DFT results

Sc-doped m-Hf₀.₇₅Zr₀.₂₅O₂ (P21/c), 12.5 cat% Sc, with 3.12% compensating O vacancies, fully relaxed, single Hf₂₁Zr₇Sc₄O₆₂ SQS / r2SCAN+rVV10 / mean Sc charge state from Bader partitioning, positive for electron loss 2.11 e / mean Hf charge state from Bader partitioning, positive for electron loss 2.71 e / mean Zr charge state from Bader partitioning, positive for electron loss 2.68 e / mean O charge state from Bader partitioning, positive for electron loss -1.36 e
polar orthorhombic (Pca21) HfO2 with Sc on 12.5% of the cation sites and W on 6.25% of the cation sites, stress-free, one quasi-random Hf26Sc4W2O64 cell / r2SCAN+rVV10 / mean Sc charge state from Bader partitioning, positive for electron loss 2.13 e / mean Hf charge state from Bader partitioning, positive for electron loss 2.73 e / mean W charge state from Bader partitioning, positive for electron loss 3.13 e / mean O charge state from Bader partitioning, positive for electron loss -1.34 e
Sc/V-codoped HfO₂ in the antipolar Pbca phase, 3.12 cation% Sc and 3.12 cation% V, fully relaxed, single Hf₃₀ScVO₆₄ SQS / r2SCAN+rVV10 / mean Sc charge state from Bader partitioning, positive for electron loss 2.14 e / mean Hf charge state from Bader partitioning, positive for electron loss 2.73 e / mean V charge state from Bader partitioning, positive for electron loss 2.34 e / mean O charge state from Bader partitioning, positive for electron loss -1.35 e
tetragonal (P42/nmc) ZrO₂:Sc with Sc at a cation-site fraction of 12.5% and compensating V_O at an O-site fraction of 3.12%, Zr₂₈Sc₄O₆₂ SQS supercell, one configuration, matched to the polar phase's (001) plane at -2% biaxial strain, own lowest-energy orientation / r2SCAN+rVV10 / mean Sc charge state from Bader partitioning, positive for electron loss 2.12 e / mean Zr charge state from Bader partitioning, positive for electron loss 2.69 e / mean O charge state from Bader partitioning, positive for electron loss -1.35 e